crystal & system & theory & remark & result \\
\hline
hydroxylated α-cristobalite SiO$_2$(101) (single silanols, 4.9 OH/nm²) & C atom (in C8H19MoN2S; bonded to 3 H and C; one of 6 alike) of the adsorbed product of the step O-Mo(NtBu)2(NMe2)* + H2S → O-Mo(NtBu)2(SH)* + HNMe2 (earlier: Mo(NtBu)2(NMe2)2 binds at O-H and loses NMe2 as HNMe2), coverage 0.61 per nm² & r²SCAN ΔSCF on r²SCAN+rVV10 geometries & not checked against measurements; the product may have lower forms & core-level C 1s binding-energy shift (relative to C bonded to 3 H and C in gaseous Mo(NtBu)2(NMe2)2) 0.15 eV; initial-state part of the C 1s shift (relative to C bonded to 3 H and C in gaseous Mo(NtBu)2(NMe2)2) 0.58 eV; final-state (screening) part of the C 1s shift (relative to C bonded to 3 H and C in gaseous Mo(NtBu)2(NMe2)2) -0.43 eV \\
a-Al$_2$O$_3$ (7.2 OH/nm²) & C atom (bonded to 3 H and C; one of 6 alike) of intact adsorbed W(NtBu)2(NMe2)2, coverage 0.45 per nm² & r²SCAN ΔSCF on r²SCAN+rVV10 geometries & not checked against measurements; one small patch, and a learned potential made the glass; the surface is metastable, as it has a lower form; at best metastable, as a reacted form is lower & core-level C 1s binding-energy shift (relative to C bonded to 3 H and C in gaseous W(NtBu)2(NMe2)2) 0.05 eV; initial-state part of the C 1s shift (relative to C bonded to 3 H and C in gaseous W(NtBu)2(NMe2)2) 0.58 eV; final-state (screening) part of the C 1s shift (relative to C bonded to 3 H and C in gaseous W(NtBu)2(NMe2)2) -0.53 eV \\
4H-SiC slab with SiO$_2$-covered polar surfaces & C atom (bonded to 4 Si at 1.87 to 1.88 Å; 3.2 Å from the defect's centre; 3.8 Å into the 4H-SiC from the interface at the Si face (0001) of 4H-SiC) at a C vacancy (charge 0; 6.4 Å into the 4H-SiC from the interface at the Si face (0001) of 4H-SiC) in a stack & r²SCAN ΔSCF on HSE06 geometries & atoms' shifts narrowly missed their lab check; one small model of the interface & change in the same atom's C 1s binding energy on introducing the defect -0.12 eV \\
hydroxylated m-HfO$_2$($\bar{1}$11) with terminal and bridging OH coverages of 2.3 and 2.3 nm⁻² & C atom (in C4H12NSi; bonded to 2 H, N and C; one of 2 alike) of the adsorbed product of the step O-H* + SiH2(NEt2)2 → O-SiH2(NEt2)* + HNEt2, coverage 0.76 per nm² & PBEsol ΔSCF on r²SCAN+rVV10 geometries & not checked against measurements; the product may have lower forms & ΔE$_B$ C 1s (ref. C bonded to 2 H, N and C in gaseous BDEAS) -0.78 eV \\
bare Si0.5Ge0.5(100), with buckled dimers (p(2×2)) & C atom (bonded to 3 C) of intact adsorbed Ru(EtCp)2, coverage 0.82 per nm² & HSE06 ΔSCF on r²SCAN+rVV10 geometries & not checked against measurements; one random arrangement of the alloy; partly dissociated, with a bond stretched by over 18%; less sure, as electrons probably drifted into a level that the hole pulls down & core-level C 1s binding-energy shift (relative to C bonded to 3 C and Ru in gaseous Ru(EtCp)2) -0.82 eV \\
0.5 ML O(3-fold hollow)/Mo(110)-(2×1) & C atom (in C4H10O3P; bonded to 2 H and 2 C; one of 2 alike) of reacted BuPO3H2 (split into C4H10O3P (on Mo) and H (on O)), coverage 0.55 per nm² & RPBE ΔSCF on r²SCAN+rVV10 geometries & not checked against measurements; other products may be lower & core-level C 1s binding-energy shift (relative to C bonded to 2 H and 2 C in gaseous BuPO3H2, a mean over 2 such atoms, after adding the adsorbate-free surface's work function) -0.53 eV \\
clean m-ZrO$_2$($\bar{1}$11) & C atom (bonded to 3 H and N; one of 4 alike) of intact adsorbed Zr(NEtMe)4, coverage 0.75 per nm² & PBEsol ΔSCF on r²SCAN+rVV10 geometries & not checked against measurements & C 1s core-level binding-energy shift relative to C bonded to 3 H and N in gaseous Zr(NEtMe)4, averaged over 4 such atoms -0.65 eV \\
pristine Al(111) & C atom (in C4H10AlO; bonded to 3 H and Al) of the adsorbed product of the step AlMe2(OiPr) → AlMe(OiPr)* + Me*, coverage 0.91 per nm² & PBEsol ΔSCF on r²SCAN+rVV10 geometries & not checked against measurements; the product may have lower forms; the hole is probably overscreened in this small cell & C 1s core-level shift vs. C bonded to 3 H and Al in gaseous AlMe2(OiPr) (adsorbate-free surface work function added) -1.50 eV \\
Ru(0001), with a full layer of H in fcc hollows & C atom (in a molecule with no bond to the surface; bonded to 3 H and N; one of 6 alike) of intact adsorbed HfCp(NMe2)3, coverage 0.99 per nm² & r²SCAN ΔSCF on r²SCAN+rVV10 geometries & not checked against measurements; at best metastable, as a reacted form is lower & work-function-corrected C 1s BE shift (adsorbate-free surface Φ added) relative to C coordinated to 3 H and one N in tris(dimethylamino)cyclopentadienylhafnium vapor -0.90 eV; initial-state part of the C 1s shift (relative to C bonded to 3 H and N in gaseous HfCp(NMe2)3, after adding the adsorbate-free surface's work function) 0.63 eV; final-state (screening) part of the C 1s shift (relative to C bonded to 3 H and N in gaseous HfCp(NMe2)3, after adding the adsorbate-free surface's work function) -1.53 eV \\
bare W(110) & C atom (in C8H10O2Ru; bonded to O and Ru, and to 3 W of the surface; one of 2 alike) of the adsorbed product of the step Ru(dmbd)(CO)3 → Ru(dmbd)(CO)2* + CO* (dmbd = 2,3-dimethylbutadiene), coverage 0.88 per nm² & RPBE ΔSCF on r²SCAN+rVV10 geometries & not checked against measurements; the product may have lower forms & shift in carbon 1s binding energy, after adding the work function of the surface without adsorbates, from that of carbon bonded to oxygen and ruthenium in Ru(dmbd)(CO)$_3$ vapor -3.58 eV \\
TiN(111) slab capped by a complete layer of NH in place of the next N plane & C atom (in CH3O3S, which has no bond to the surface; bonded to 3 H and S) of reacted MeSO3H (split into CH3O3S (with no bond to the surface) and H (on N)), coverage 1.08 per nm² & RPBE ΔSCF on r²SCAN+rVV10 geometries & not checked against measurements; an idealized termination; other products may be lower; the hole is probably overscreened in this small cell; a charge-transfer final state, so the main line may lie higher & core-level C 1s binding-energy shift (relative to C bonded to 3 H and S in gaseous MeSO3H, after adding the adsorbate-free surface's work function) -3.64 eV \\
clean anatase-TiO$_2$(101) slab & C atom (bonded to H and 2 C) of intact adsorbed acetylacetone (enol), coverage 0.86 per nm² & PBEsol ΔSCF on r²SCAN+rVV10 geometries & not checked against measurements & C 1s core-level shift with respect to the C bound to H and 2 C atoms in gaseous Hacac 0.21 eV \\
diamond (C) & Mo$_{\mathrm{C}}$, charge +2, atom: C with 3 C at 1.47 to 1.62 Å and 1 Mo at 1.81 Å, 1.8 Å from the defect & r²SCAN ΔSCF & such values missed their lab check; one k-point can split like atoms by about 0.3 eV & C 1s XPS chemical shift relative to the defect-free host 1.11 eV; initial-state term of ΔE$_B$(C 1s) (defective minus perfect crystal) 1.64 eV; core-hole screening component of the carbon 1s XPS chemical shift vs. the defect-free crystal -0.53 eV \\
amorphous Si3N4 with 4.3 NH2 and 4.3 NH per nm² & C atom (bonded to 2 H and 2 C; one of 2 alike) of intact adsorbed butanal, coverage 0.86 per nm² & PBEsol ΔSCF on r²SCAN+rVV10 geometries & not checked against measurements; one small patch, and a learned potential made the glass; the surface is metastable, as it has a lower form; at best metastable, as a reacted form is lower & core-level C 1s binding-energy shift (relative to C bonded to 2 H and 2 C in gaseous butanal, a mean over 2 such atoms) -1.51 eV \\
pristine Ta(110) & C atom (in C4F2; bonded to F and 2 C, and to Ta of the surface) of reacted hexafluorobutadiene (split into 4 × F (on Ta) and C4F2 (on Ta)), coverage 0.81 per nm² & RPBE ΔSCF on r²SCAN+rVV10 geometries & not checked against measurements; other products may be lower & core-level C 1s binding-energy shift (relative to C bonded to 2 C and F in gaseous C4F6, after adding the adsorbate-free surface's work function) -3.26 eV \\